{"formula": "missing O atom with Cl added, near the boundary of amorphous SiO2 on amorphous InGaZnO4", "case": "6.4 Å into the a-InGaZnO4 from interface 1", "xc": "HISS", "remark": "one site in one model; not checked against measurements", "binding energy of Cl relative to a free Cl atom (positive if bound), charge state +1 before and after binding [eV]": 3.96, "binding energy E_b referenced to an isolated Cl atom, positive for a bound state, for the Fermi level at the conduction band minimum of amorphous InGaZnO4 [eV]": 3.13}
{"formula": "missing O atom with Cl added, near the boundary of amorphous HfO2 on amorphous In2O3", "case": "1.0 Å into the a-HfO2 from interface 1", "xc": "HSE06", "remark": "one site in one model; not checked against measurements", "binding energy of Cl relative to a free Cl atom (positive if bound), charge state +1 before and after binding [eV]": 3.91}